Calculated properties

We ran PBE on K2H4PN (Pm) (remark: doubtful) and found that its mh* (harmonic average over directions) is 2.790 m_e.